DFT results

Rb2Sc2As2S (No. 139) was studied in HSE (remark: doubtful: it includes the strain energy of another functional's geometry), where its ΔE_f equals -1.19 eV/atom. Within r²SCAN, TiFe2Si3 (Cmmm) is found to have a ΔE_f of -0.12 eV/atom. Within r²SCAN, CdHg4SeTe4 (No. 44) is found to have a ΔE_f of -0.27 eV/atom. TiNbAs (No. 129) was studied in SCAN+rVV10, where its ΔE_f equals -0.54 eV/atom. Within r²SCAN, Pt3Ag5 (No. 123) is found to have a ΔE_f of 0.00 eV/atom. Ta5W3 (No. 229) was studied in r2SCAN+D3(BJ)+SOC, where its ΔE_f equals -0.06 eV/atom. Within HSE, Sr2FeNbO6 (C2/m) (remark: not the ground state; doubtful: it includes the strain energy of another functional's geometry) is found to have a ΔE_f of -2.74 eV/atom. Mg2Mn2S3Se (No. 8) was studied in r²SCAN, where its ΔE_f equals -1.34 eV/atom. Pb4SiC5 (R3m) was studied in HSE (remark: doubtful: it includes the strain energy of another functional's geometry), where its ΔE_f equals 1.76 eV/atom. Ag2ZnSiS2Te2 (C2) was studied in PET-MAD-S 1.6 (machine-learned potential), where its ΔE_f equals -0.39 eV/atom. Within vdW-DF-cx, Sr3VN3 (No. 63) (remark: doubtful: it includes the strain energy of another functional's geometry) is found to have a ΔE_f of -1.33 eV/atom. Within r2SCAN+SOC, SrCd2Pt (Cmcm) (remark: doubtful: it includes the strain energy of another functional's geometry) is found to have a ΔE_f of -0.58 eV/atom. Within r²SCAN, KLaBr4 (No. 123) is found to have a ΔE_f of -2.29 eV/atom. K2Ta4V2O13 (No. 12) was studied in PBE+U, where its ΔE_f equals -2.98 eV/atom. TaCoSi (No. 111) was studied in r2SCAN+rVV10, where its ΔE_f equals -0.25 eV/atom. Sn2CrTe2F2 (No. 115) was studied in GGA-PBEsol (remark: not the ground state), where its ΔE_f equals -0.84 eV/atom. K4Sn4As2BiSb (No. 107) was studied in r2SCAN+SOC, where its ΔE_f equals -0.25 eV/atom. Within SevenNet-0 (machine-learned potential), RbCdCO3F (No. 187) is found to have a ΔE_f of -1.77 eV/atom. MnCo2Ga3 (No. 123) was studied in GGA-PBEsol, where its ΔE_f equals -0.26 eV/atom. Within r²SCAN, CaWS4 (No. 13) is found to have a ΔE_f of -1.06 eV/atom. Within r²SCAN, Mg2Zn2S3Te (No. 47) is found to have a ΔE_f of -0.97 eV/atom. KNa2AsO4 (No. 121) was studied in MACE-MPA-0 (machine-learned potential), where its ΔE_f equals -1.85 eV/atom. Sr2Bi2S7 (No. 74) was studied in r²SCAN, where its ΔE_f equals -0.84 eV/atom. Hf6NiPt (No. 200) was studied in r2SCAN+rVV10, where its ΔE_f equals -0.28 eV/atom. Hf2CoPd3Ge3 (Amm2) was studied in optB88-vdW (remark: doubtful: it includes the strain energy of another functional's geometry), where its ΔE_f equals -0.49 eV/atom. Nb3Mn5Co3Ga (No. 156) was studied in r²SCAN, where its ΔE_f equals 0.06 eV/atom. Within PET-MAD-S 1.6 (machine-learned potential), Rb3NaAu2As2 (No. 6) is found to have a ΔE_f of -0.57 eV/atom. Within mBEEF, TiIrCu4 (No. 216) is found to have a ΔE_f of -0.17 eV/atom. Within LDA, tungsten mononitride (WN) (No. 194) (remark: doubtful: it includes the strain energy of another functional's geometry) is found to have a ΔE_f of -0.47 eV/atom. As measured, WN (δ, WC-type, P-6m2) has a formation enthalpy of -24.5 kJ/mol (298 K). Mg5Hg2Se7 (No. 160) was studied in PET-OMat-S (machine-learned potential), where its ΔE_f equals -0.94 eV/atom. RbTlCu2H4 (No. 216) was studied in HSE, where its ΔE_f equals 0.06 eV/atom. Within HSE, Pd3Zn (No. 225) (remark: doubtful: it includes the strain energy of another functional's geometry) is found to have a ΔE_f of -0.44 eV/atom.